{"compound": "a-HfO2/a-InGa3Zn2O8 stack", "system": "Ga atom (bonded to 3 O at 1.82 to 1.84 Å and 1 N at 1.86 Å; bonded to the added N; 6.8 Å into the amorphous InGa3Zn2O8 from the interface) at an O vacancy with added N (charge -1; 6.2 Å into the amorphous InGa3Zn2O8 from the interface) in a stack", "method": "HSE06 ΔSCF", "remark": "atoms' shifts narrowly missed their lab check; one small model of the interface; includes a wider rearrangement of the stack", "core-level Ga 2p binding-energy shift (relative to the mean line inside the amorphous InGa3Zn2O8 without the defect) [eV]": -0.88}
{"compound": "the gas-phase dissociative ionization e⁻ + EtNH2 → C2H5 + NH2⁺ + 2 e⁻", "system": "parent molecule: ethylamine", "method": "r2SCAN-D4//ωB97X-D3(BJ)", "thermochemical threshold energy at 0 K [eV]": 14.31}